Simulation summary

According to GGA-PBEsol, ZnRhTe (space group No. 216) (remark: doubtful: the k-mesh, or the interpolation on it, may be too coarse) has a density of states within about 0.2 eV of the Fermi level of 0.468 states/eV per atom.